rhombohedral silicon carbide (SiC) (R-3m) was studied in PET-OMat-S (machine-learned potential), where its ΔH_f equals 0.04 eV/atom. Measurements on SiC (phase not stated) find a formation enthalpy of -65.3 kJ/mol (298 K, marked uncertain). SnGeSi4N8 (Pm) was studied in GFN1-xTB (tight binding), where its conduction-band effective mass equals 1.51 m_0. orthorhombic ordered CdS0.75Se0.25 (Amm2) (+3% strain along the [010] axis, no transverse cell relaxation) was studied in Stillinger-Weber (force field), where its strain energy per atom equals 7.653 meV atom⁻¹ and its uniaxial stress σ (positive in tension) equals 3.161 GPa. Within PBEsol, orthorhombic ordered Mg0.25Zn0.75O (Amm2) (uniaxially strained by -3.6% along [010]) is found to have a distance from oxygen to the furthest atom in its first coordination sphere of 1.979 Å and a strain averaged over the two transverse directions of 1.262 %.